DFT results

When Al on InAlAs2(110) is calculated with r2SCAN, the energy per unit interface area is 0.930 J m⁻².